Computed values

| compound | space group | case | functional | remark | result |
|---|---|---|---|---|---|
| Mo2Nb7C8 | C2/m, #12 | (101)-oriented surface | r2SCAN | - | γ_surf 1.60 J/m^2 |
| Al7Ti5 | C2/m, #12 | (001)-oriented surface | the study of adsorption in HSE06 (starting from r2SCAN's structures) | - | energy of hydrogen adsorption with the Heyd–Scuseria–Ernzerhof (HSE06) functional -0.51 eV; energy of nitrogen adsorption with the Heyd–Scuseria–Ernzerhof (HSE06) functional -1.41 eV; difference in adsorption energies (H minus N) at the HSE06 level 0.91 eV |
| Sn2MgAg2Cl8 | P-1, #2 | - | a search for surface states (r2SCAN+rVV10) | may differ on a face or cut of like energy | semilocal-DFT surface bandgap 3.23 eV |
| HgSb2O6 | P-31m, #162 | - | r2SCAN+D4 | - | B0 127 GPa |
| Ra3Ge2Si2Se | Ima2, #46 | - | HSE06 | - | calculated VBM–CBM gap 1.25 eV |
| AsTe | Fm-3m | (311) surface | r2SCAN+rVV10 | - | γ_surf 0.46 J/m^2 |
| VO3H | P-1, #2 | - | r2SCAN+U+rVV10 | - | D_calc 2.80 g/cm3; E_hull (compound itself excluded from the hull) 53 meV per atom |
| Zr2Y17N21 | C2/m, #12 | - | r2SCAN | - | shear modulus of elasticity 125 GPa; Young's modulus (Y) 302 GPa |